Simulation summary

Cl3ORe (C2/m); r2SCAN; magnetization M 0.00 μB/atom
AlFe2 (P-3m1); r2SCAN; magnetization M 1.60 μB/atom
CsInI3 (R-3); r2SCAN+rVV10; magnetization M 0.00 μB/atom
F6Fe2Na (Pc); r2SCAN+U; magnetization M 0.11 μB/atom
Al3Cu3ScY2 (Amm2); r2SCAN; magnetization M 0.00 μB/atom
Al6CrGeH3O14 (P1); r2SCAN+U; magnetization M 0.00 μB/atom
Br3LaO3Y2 (Pmmn); r2SCAN; magnetization M 0.00 μB/atom
AlSc2Si2 (C2/c); r2SCAN; magnetization M 0.00 μB/atom